Calculated properties

We ran HSE06-D3(BJ)//r2SCAN+rVV10 with a CCSD(T) cluster correction on the etch step (*O)3Si(OCH3) + HCl(g) → (*O)2SiCl(OCH3) + *OH (HCl breaking the Si-O back bond) on α-cristobalite SiO2(101) with 4.9 OCH3 per nm² (1.63 nm² cell) (remark: not checked against measurements) and found that its adsorption energy before reaction (negative if bound) is -0.31 eV and its reaction energy (from the separated reactants to the product) is 1.25 eV.